Calculated properties

We ran r²SCAN+rVV10 on BaThI6 (space group #163) and found that its D_calc is 4.63 g/cm^3, its E_compound − E_competing phases is 58 meV/atom and its cohesive energy is 3.76 eV per atom.

We ran PBE on PaRu (space group Pm-3m) and found that its D_calc is 13.78 g/cm^3, its cohesive energy is 7.19 eV per atom and its DOS at E_F is 1.69 per eV per atom.

When TiWB4 (space group #71) is calculated with r2SCAN, the D_calc is 8.90 g/cm^3, the cohesive energy is 6.87 eV per atom and the DOS at E_F is 0.302 per eV per atom.

When LuIrBi (space group #216) is calculated with r²SCAN+rVV10, the D_calc is 13.63 g/cm^3, the E_compound − E_competing phases is 56 meV/atom, the cohesive energy is 5.60 eV per atom and the DOS at E_F is 0.75 per eV per atom.

We ran r2SCAN on AgLuS2 (space group #109) and found that its D_calc is 6.85 g/cm^3, its E_compound − E_competing phases is 22 meV/atom and its cohesive energy is 4.77 eV per atom.

When BeCN2 (space group Pna21) is calculated with r2SCAN, the D_calc is 3.32 g/cm^3.

When NpPd2Ge2 (space group #139) is calculated with r2SCAN, the D_calc is 10.55 g/cm^3, the E_compound − E_competing phases is -19 meV/atom, the cohesive energy is 4.78 eV per atom and the DOS at E_F is 0.52 per eV per atom.

We ran r²SCAN+rVV10 on CdBrCl (space group #156) and found that its D_calc is 4.73 g/cm^3, its E_compound − E_competing phases is 7 meV/atom and its cohesive energy is 2.61 eV per atom.

We ran r2SCAN on sodium metaborate (space group #122) and found that its D_calc is 3.24 g/cm^3, its E_compound − E_competing phases is 75 meV/atom and its cohesive energy is 5.60 eV per atom. In the lab, NaBO2 (hexagonal, R-3c) shows a density of 2.464 g/cm³.

When CaCu5-type LaCu5 (space group #191) is calculated with r2SCAN, the D_calc is 8.15 g/cm^3, the E_compound − E_competing phases is -17 meV/atom, the cohesive energy is 4.04 eV per atom and the DOS at E_F is 0.63 per eV per atom.

When lanthanum sulfobromide (space group #14) is calculated with r2SCAN, the D_calc is 4.62 g/cm^3, the E_compound − E_competing phases is -15 meV/atom and the cohesive energy is 5.18 eV per atom. In the lab, LaSBr (CeSI type, orthorhombic, Pbca) shows a density of 4.72 g/cm³ (X-ray density).

When K2CdP2O7 (space group #15) is calculated with r2SCAN, the D_calc is 3.64 g/cm^3, the E_compound − E_competing phases is -25 meV/atom and the cohesive energy is 4.79 eV per atom.

When defect pyrochlore lead metastannate is calculated with r2SCAN, the D_calc is 8.29 g/cm^3, the E_compound − E_competing phases is 179 meV/atom, the cohesive energy is 4.38 eV per atom and the DOS at E_F is 0.34 per eV per atom. As measured, PbSnO3 (phase not stated) has a density of 8.1 g/cm³.

We ran r2SCAN on SrCu2Se2 (space group Pnma) and found that its D_calc is 6.06 g/cm^3, its E_compound − E_competing phases is 35 meV/atom and its cohesive energy is 3.94 eV per atom.

We ran r²SCAN+rVV10 on KAlSbH (space group #156) and found that its D_calc is 3.19 g/cm^3 and its cohesive energy is 2.91 eV per atom.

When 1T-niobium(IV) sulfide (space group #164) is calculated with optB86b-vdW, the D_calc is 4.57 g/cm^3, the E_compound − E_competing phases is 32 meV/atom and the DOS at E_F is 0.59 per eV per atom. Experiment gives NbS2 (rhombohedral, R3m) a density of 4.4 g/cm³ (298 K).

We ran r2SCAN on K2NaAlH6 (space group #225) and found that its D_calc is 1.71 g/cm^3, its E_compound − E_competing phases is -31 meV/atom and its cohesive energy is 2.38 eV per atom.

We ran r²SCAN+D4 on hexagonal germanium(II) selenide and found that its D_calc is 5.26 g/cm^3 and its E_compound − E_competing phases is -9 meV/atom. Experiment gives GeSe (orthorhombic, Pnma) a density of 5.52 g/cm³.

When CsGaH2 (space group #62) is calculated with r2SCAN, the D_calc is 3.81 g/cm^3, the E_compound − E_competing phases is -34 meV/atom and the cohesive energy is 2.37 eV per atom.

When La2Ni2Si (space group #139) is calculated with r2SCAN, the D_calc is 6.59 g/cm^3, the cohesive energy is 4.58 eV per atom and the DOS at E_F is 0.74 per eV per atom.

We ran r2SCAN on SmPdAl (space group #62) and found that its D_calc is 7.65 g/cm^3, its E_compound − E_competing phases is -46 meV/atom and its DOS at E_F is 0.47 per eV per atom.

When Sr2SnO4 (space group Pbam) is calculated with r2SCAN, the D_calc is 5.73 g/cm^3, the E_compound − E_competing phases is 36 meV/atom and the cohesive energy is 5.21 eV per atom.

We ran r²SCAN+rVV10 on pyrite-type zinc dioxide and found that its D_calc is 5.65 g/cm^3, its E_compound − E_competing phases is 185 meV/atom and its cohesive energy is 3.41 eV per atom. As measured, ZnO2 (Pa-3) has a density of 5.5 g/cm³ (298 K).

We ran r2SCAN on Nb2FeNiSi2 (space group #122) and found that its D_calc is 6.67 g/cm^3, its E_compound − E_competing phases is 135 meV/atom and its cohesive energy is 5.78 eV per atom.

When thallic chloride (space group #12) is calculated with r²SCAN+rVV10, the D_calc is 4.66 g/cm^3 and the cohesive energy is 2.51 eV per atom. In experiments on TlCl3 (C2/m), the density is 4.7 g/cm³ (298 K) and the cohesive energy is 2.23 eV per atom (heats of formation).

We ran r²SCAN+rVV10 on CsCl-type CaPd (space group #221) and found that its D_calc is 5.76 g/cm^3, its E_compound − E_competing phases is -5 meV/atom, its cohesive energy is 3.97 eV per atom and its DOS at E_F is 0.32 per eV per atom.

When BaAlGeH (space group #156) is calculated with r2SCAN, the D_calc is 4.59 g/cm^3, the E_compound − E_competing phases is -92 meV/atom and the cohesive energy is 3.60 eV per atom.

When 1T'''-moly disulfide is calculated with r²SCAN+rVV10, the D_calc is 4.82 g/cm^3, the E_compound − E_competing phases is 191 meV/atom and the cohesive energy is 4.85 eV per atom. As measured, MoS2 (2H, P63/mmc) has a density of 4.9 g/cm³. As measured, MoS2 (molybdenite-2H, P63/mmc) has a cohesive energy of 1488.1 kJ/mol (298 K, enthalpy of atomisation from thermochemical data).

When ThSnSb3 (space group #129) is calculated with r²SCAN+rVV10, the D_calc is 8.12 g/cm^3, the E_compound − E_competing phases is 43 meV/atom, the cohesive energy is 4.16 eV per atom and the DOS at E_F is 0.63 per eV per atom.

We ran optB86b-vdW on stannic selenide (space group #165) and found that its D_calc is 5.51 g/cm^3 and its E_compound − E_competing phases is 19 meV/atom. Measurements on SnSe2 (trigonal, P-3m1) find a density of 6.01 g/cm³.

When B2 YMg is calculated with r2SCAN, the D_calc is 3.39 g/cm^3, the E_compound − E_competing phases is -25 meV/atom, the cohesive energy is 3.03 eV per atom and the DOS at E_F is 1.20 per eV per atom.

We ran PBE on ThCr2Si2-type KNi2Se2 (space group #139) and found that its D_calc is 5.09 g/cm^3, its E_compound − E_competing phases is 52 meV/atom, its cohesive energy is 3.64 eV per atom and its DOS at E_F is 1.18 per eV per atom.